[r2SCAN+D4] Nb3Ta4 in No. 166: plasma frequency anisotropy ω_p,mid/ω_p,max along the principal axes = 1, total solar absorptance of a smooth, flat surface = 31 %, polarised reflectance contrast ΔR at 1064 nm = 0 points
[r²SCAN] Zr3S in No. 63: plasma frequency anisotropy ω_p,mid/ω_p,max along the principal axes = 0.98, total solar absorptance of a smooth, flat surface = 42 %, T_vis (daylight, 10 nm thick film) = 21 %, −ε′/ε″ (633 nm) = 0.00, spectral reflectance at 633 nm = 56 %, polarised reflectance contrast ΔR at 633 nm = 12 points
[r²SCAN] NbW in Cmmm: plasma frequency anisotropy ω_p,mid/ω_p,max along the principal axes = 0.99, total solar absorptance of a smooth, flat surface = 33 %, T_vis (daylight, 200 nm thick film) = 0.00 %, −ε′/ε″ (555 nm) = 0.08, spectral reflectance at 555 nm = 58 %, polarised reflectance contrast ΔR at 555 nm = 1 points
[r²SCAN] Al4FeMn3 in No. 123: plasma frequency anisotropy ω_p,mid/ω_p,max along the principal axes = 0.75, total solar absorptance of a smooth, flat surface = 44 %, T_vis (daylight, 10 nm thick film) = 27 %, −ε′/ε″ (555 nm) = 0.00, spectral reflectance at 555 nm = 49 %, polarised reflectance contrast ΔR at 555 nm = 7 points
[r²SCAN] Zn2Mg6Ba in No. 10: plasma frequency anisotropy ω_p,mid/ω_p,max along the principal axes = 0.76, total solar absorptance of a smooth, flat surface = 25 %, −ε′/ε″ (1064 nm) = 0.86, spectral reflectance at 1064 nm = 78 %, polarised reflectance contrast ΔR at 1064 nm = 9 points
[r²SCAN] TaHf3N2 in No. 63: plasma frequency anisotropy ω_p,mid/ω_p,max along the principal axes = 0.58, total solar absorptance of a smooth, flat surface = 48 %, T_vis (daylight, 200 nm thick film) = 0.00 %, −ε′/ε″ (555 nm) = 0.00, spectral reflectance at 555 nm = 41 %, polarised reflectance contrast ΔR at 555 nm = 5 points
[r²SCAN] Ga9Ir3Tm2 in No. 63: plasma frequency anisotropy ω_p,mid/ω_p,max along the principal axes = 0.99, total solar absorptance of a smooth, flat surface = 50 %, T_vis (daylight, 10 nm thick film) = 19 %, −ε′/ε″ (633 nm) = 0.00, spectral reflectance at 633 nm = 49 %, polarised reflectance contrast ΔR at 633 nm = 3 points
[r2SCAN+rVV10] B2 InTe: plasma frequency anisotropy ω_p,mid/ω_p,max along the principal axes = 1, total solar absorptance of a smooth, flat surface = 42 %, T_vis (daylight, 200 nm thick film) = 0.00 %, −ε′/ε″ (555 nm) = 0.00, spectral reflectance at 555 nm = 28 %, polarised reflectance contrast ΔR at 555 nm = 0 points
[r²SCAN] InCu3 in No. 194: plasma frequency anisotropy ω_p,mid/ω_p,max along the principal axes = 0.93, total solar absorptance of a smooth, flat surface = 21 %, T_vis (daylight, 10 nm thick film) = 59 %, −ε′/ε″ (633 nm) = 4.09, spectral reflectance at 633 nm = 88 %, polarised reflectance contrast ΔR at 633 nm = 1 points
[r²SCAN] Zr3Mg4 in No. 139: plasma frequency anisotropy ω_p,mid/ω_p,max along the principal axes = 1, total solar absorptance of a smooth, flat surface = 39 %, T_vis (daylight, 10 nm thick film) = 21 %, −ε′/ε″ (633 nm) = 0.15, spectral reflectance at 633 nm = 59 %, polarised reflectance contrast ΔR at 633 nm = 5 points
[r²SCAN] C15 TaV2 in Fd-3m: plasma frequency anisotropy ω_p,mid/ω_p,max along the principal axes = 1, total solar absorptance of a smooth, flat surface = 38 %, T_vis (daylight, 200 nm thick film) = 0.00 %, −ε′/ε″ (555 nm) = 0.00, spectral reflectance at 555 nm = 63 %, polarised reflectance contrast ΔR at 555 nm = 0 points
[r²SCAN] Ta3NbC in C2/m: plasma frequency anisotropy ω_p,mid/ω_p,max along the principal axes = 0.70, total solar absorptance of a smooth, flat surface = 40 %, T_vis (daylight, 200 nm thick film) = 0.00 %, −ε′/ε″ (555 nm) = 0.00, spectral reflectance at 555 nm = 54 %, polarised reflectance contrast ΔR at 555 nm = 4 points